DFT results

c-BAs, point defect Pd_B by HSE06 hybrid DFT -> maximum stable charge state, q_max 1 e, lowest stable charge state q -1 e
Al2Sc (space group #227), V_Sc–N_i by LAK + defect scattering theory (remark: not checked against measurements; only metastable, as the same atoms are lower as a pair) -> dilute-limit defect resistivity per at.% 44.2 μΩ cm per at.%